DFT results

crystal; symmetry; case; method; remark; result
CaZn2AlSi; I-4m2; (100) surface, 4.0 Å film; r2SCAN meta-GGA; doubtful; density of states within about 0.2 eV of the Fermi level 0.665 states/eV per atom
NbCr3C4; Pm-3m, #221; -; PBEsol+DMFT; -; "largest lasting moment of a d shell in the paramagnet 0.835 μB; largest instantaneous moment of a d shell 2.069 μB; mass enhancement of the quasiparticles 1.907"
MoFe2Al; Fm-3m; (110) surface, 4.1 Å film; DFT-LDA; "not the ground state; doubtful"; work function 4.97 eV
La3RhAl3Ge2; P31m, #157; -; r²SCAN+SOC; -; density of states within about 0.4 eV of the Fermi level 0.389 states/eV per atom
Rb2In2PoTe; P-1, #2; -; DFT (PBEsol); -; formation energy -0.58 eV per atom
NiAl4; I4/mmm; (110) surface, 3.9 Å film; r2SCAN meta-GGA; -; density of states within about 0.2 eV of the Fermi level 0.524 states/eV per atom
Ba3YSb3; C2/c; neutral Sb vacancy (next to 6 Ba and 1 Y), 28-atom cell, from the pure elements; r²SCAN+SOC; doubtful: it includes the strain energy of another functional's geometry; formation energy 3.54 eV
InPd4Sb3; -; (010)-oriented film, thickness ≈ 11 Å, indices referred to the ordered cell; HISS+SOC; doubtful: the cells may differ in a second way, such as a distortion that only some of them made, so their differences needn't come from the stated change; work function 5.04 eV
K2SBrCl5; I4mm, #107; -; DFT (PBEsol); -; "mean electronic relative permittivity 4.098; long-wavelength refractive index (mean over directions) 2.024"
LuWO4Cl; P-1; neutral Lu vacancy, 42-atom cell; DD-r²SCANH; -; "theoretical gap between filled and empty levels 3.072 eV; net spin moment of the cell 1 μB; largest spin moment on one atom 0.501 μB"
W3Si5C8; Cm, #8; aluminum at the silicon position (Al_Si) (site 5 of 5), 1 out of 10; HSE12s; -; density of states within about 0.4 eV of the Fermi level 0.123 states/eV per atom
Hf2WAl3; R-3m, #166; -; r2SCAN meta-GGA; -; density of states within about 0.4 eV of the Fermi level 0.553 states/eV per atom
VIr2Zn; P4/mmm; (110) surface, 9.9 Å film; r²SCAN+SOC; -; surface energy 2.58 J/m²
FeCoSb4; P2/m; (110) surface, 8.4 Å film; HSEsol; doubtful: it includes the strain energy of another functional's geometry; surface energy 0.76 J/m²
GaAl2As3; Cm; -; r²SCAN-L; -; theoretical band gap 1.73 eV
Ga8TeSe4S3; P3m1, #156; neutral gallium-on-selenium antisite (Ga_Se) (site 2 of 4), 48-atom cell, chemical potentials of the pure elements; rVV10; -; formation energy 2.73 eV
φ-AgIn2; I4/mcm; Hf substituting for Ag, 1 in 8; r²SCAN+D3(BJ)+SOC; -; substitution energy 0.34 eV
Ti2Nb2In; -; (010)-oriented film, ~11 Å thick, indexed on the ordered crystal's axes, outermost In replaced by Ga; r2SCAN meta-GGA; doubtful: the cells may be in different spin or electronic states, so their differences needn't come from the stated change; density of states within about 0.2 eV of the Fermi level 0.914 states/eV per atom
Ga7AsSb6; Imm2, #44; tin at the antimony position (Sn_Sb) (site 3 of 3), 1 out of 12; SevenNet-l3i5 (machine-learned potential); -; substitution energy 0.16 eV
niobium oxydibromide; P-1, #2; -; r²SCAN+D3(BJ); doubtful; hole mass (harmonic mean over directions) 6.224 m_e
double perovskite Ba2LuSbO6; -; neutral interstitial helium atom (He_i), 40-atom host supercell; SCAN+rVV10; -; "theoretical widest gap near the Fermi level 4.105 eV; theoretical gap between filled and empty levels 4.105 eV"
SrZn2P2; I4/mmm, #139; -; DFT (PBEsol); -; "elastic constant C44 8.88 GPa; Poisson's ratio (Hill average) 0.339"
Ti4AuC2As; P-6m2, #187; lithium at the gold position (Li_Au), 1 out of 4; r²SCAN+SOC; -; density of states within about 0.4 eV of the Fermi level 0.622 states/eV per atom
UB2C; R-3m, #166; nitrogen at the carbon position (N_C), 1 out of 6; DFT (PBEsol); -; "lattice constant a 6.471 Å; lattice constant c 10.54 Å; mean distance from the doped site to its 2 nearest neighbours 1.464 Å; change in volume per atom -0.590 %"
Cd5Zn2Se3Te4; R3m, #160; -; r2SCAN meta-GGA; -; "lattice constant a 4.415 Å; lattice constant c 75.88 Å"
HfSe4; P4/mcc, #124; -; HISS; -; theoretical band gap 0.00 eV
Sc2AgGa; P4/mmm, #123; (110) facet, film thickness 9.3 Å; r2SCAN meta-GGA; -; surface energy 1.28 J/m²
Cu2GeSeTe2; Cmc21; -; r2SCAN meta-GGA; -; "lattice constant a 12.44 Å; lattice constant b 7.091 Å; lattice constant c 6.809 Å"
Sc3Ni2In4; P-6, #174; lead at the indium position (Pb_In) (11-fold site), 1 out of 12; optPBE-vdW; doubtful: it includes the strain energy of another functional's geometry; substitution energy 0.37 eV
LaAlSi2; P-3m1, #164; (11-20) facet, film thickness 10.4 Å; r2SCAN meta-GGA; -; density of states within about 0.2 eV of the Fermi level 0.320 states/eV per atom
MgCuAgGeO4; I-4, #82; -; DFT (PBEsol); -; formation energy -1.35 eV per atom
Ti2VAu; P42/mmc; Mn substituting for Ti, 1 in 16; HSE06 hybrid DFT; doubtful: it includes the strain energy of another functional's geometry; substitution energy -2.13 eV